Computed values

- Pd$_{4}$Se in P$\bar{4}$2$_{1}$c, no. 114: r2SCAN meta-GGA density 10.59 g/cm³, energy above competing phases -7 meV/atom, cohesive energy 3.95 eV/atom, states at Fermi level 0.45 per eV per atom; vs experiment: density 10.74 g/cm³ (pycnometry)
- MnCaNaO$_{4}$ in Cmcm, no. 63: harmonic phonons (r²SCAN+U, with PBEsol+U's Born charges) lowest optical phonon at Γ (negative if imaginary) by r2SCAN+U -22 cm⁻¹, highest phonon at Γ without the LO shift by r2SCAN+U 872 cm⁻¹, lowest phonon among the waves that double the cell (negative if imaginary) by r2SCAN+U 0 cm⁻¹, most imaginary phonon (negative, or 0 if there is none) by r2SCAN+U -22 cm⁻¹, top of the phonon spectrum by r2SCAN+U 913 cm⁻¹